When MgAgSr$_{2}$ [Amm2] is calculated with DFT-LDA, the formation energy is -0.15 eV atom⁻¹.